Computed values

Sc4NS (space group C2/m), P incorporated on the S sublattice (P_{S}), 1 in 6 by r2SCAN => density of states within about 0.4 eV of the Fermi level 0.620 states/eV per atom